Simulation summary

Ti2VMoC4 [R3m], Nb substitutional on Ti (Nb_Ti) (site 1 of 2), sublattice concentration 1/8; GGA-PBEsol (remark: doubtful: the cells may differ in a second way, such as a distortion that only some of them made, so their differences needn't come from the stated change); substitution energy: 0.41 eV
hcp Ca [P63/mmc], (0001) surface, 19.2 Å film; r2SCAN+D4; work function: 3.09 eV [measured: Ca (fcc, Fm-3m): work function 2.9 eV]